First-principles data

compound  symmetry  measured  theory  static dielectric constant
MgZnSe2 (magnesium zinc selenide)  P3m1, #156  -  DFT (PBE)  9.1
smithsonite (zinc(II) carbonate)  R-3c, #167  static permittivity = 9.5 (smithsonite)  DFT (PBEsol)  10.0